Re (P6_3/mmc, #194), intrinsic I1 fault on the (0001) plane, ε⊥ = +3% (tension positive), energies as enthalpies at the resulting constant normal stress / LDA on r2SCAN geometries (remark: not checked against measurements) / fault energy 81.1 mJ/m²
amorphous oxide with a metal composition of In:Ga:Zn = 5:1:6, In atom (neighbours O at 2.09, 2.09, 2.10, 2.14 and 2.34 Å; nearest metal Zn at 2.90 Å; 2.5 Å from the defect) at an O vacancy (charge +1; the missing O was bonded to 2 In and 2 Zn; nearest metals In at 2.0 Å, Zn at 2.0 Å, In at 2.5 Å, Zn at 2.7 Å and Zn at 3.1 Å) / LAK on r2SCAN geometries (remark: not checked against measurements; a learned potential made the glass; it may ionize in a larger cell; the isotropic part lacks core polarization; this form is never the stable one in HSE06) / isotropic ¹¹⁵In hyperfine coupling 407 MHz / principal ¹¹⁵In hyperfine value (smallest in size) 391 MHz / principal ¹¹⁵In hyperfine value (middle in size) 393 MHz / principal ¹¹⁵In hyperfine value (largest in size) 436 MHz
m-ZrO2, substitutional F on the O site, charge 0, spin 1/2, on the O site with 3 Zr at a mean 2.09 Å, about C1 symmetry, nucleus: Zr with 7 O at 2.06 to 2.29 Å, 5.73 Å from the atom with the most spin / DFT-HSE06 (remark: not checked against measurements) / quadrupole coupling eQVzz/h of ⁹¹Zr -24.4 MHz / field-gradient asymmetry η 0.15
P_Al substitution at the CSL Σ9 (221)[1-10] symmetric tilt boundary in NiAl (CsCl structure), area per solute atom of 0.74 nm² / DFT-PBEsol (remark: not checked against measurements) / segregation energy from a substitutional site in bulk NiAl (negative if bound) (most stable site) -0.91 eV
YSi (Cmcm), 0.2 at.% excess Y / RPBE + transition-state theory with r2SCAN vibrations (remark: the same calculation in r2SCAN missed its lab check on diffusion in compounds; a lower path may exist) / Arrhenius activation energy at 300 °C of the net-transport (not tracer) diffusivity of whole formula units (along c) 2.27 eV / log10 of the net-transport (not tracer) diffusivity of whole formula units in cm²/s at 100 °C (along c) -33.9 / log10 of the net-transport (not tracer) diffusivity of whole formula units in cm²/s at 300 °C (along c) -23.1 / log10 of the net-transport (not tracer) diffusivity of whole formula units in cm²/s at 400 °C (along c) -20.2
interstitially incorporated Ti in amorphous Ti47N33O20, relaxation started from the biggest holes in the network, averaged over sites / PBEsol on r2SCAN geometries (remark: not checked against measurements; a learned potential made the glass) / solution energy (against bulk Ti) -1.22 eV
reaction ring-C6* → chain-C6* on Si-terminated MnP-type RhSi(011) (axes b < a < c), chain-C6: a chain of bare carbon atoms, ring-C6: a ring of bare carbon atoms / r2SCAN+rVV10//rev-vdW-DF2 (remark: not checked against measurements) / reaction energy (each species adsorbed separately) -0.94 eV
adsorbate-free TiN(100), ordered monolayer of the thiol C6H6S (R-SH → RS* + ½ H2, R = phenyl), coverage 3.74 molecules nm⁻², 1 per surface cell / rev-vdW-DF2 (remark: this kind of calculation missed its lab check) / monolayer thickness (from the uncoated surface's top atom to the molecules', not counting H) 5.2 Å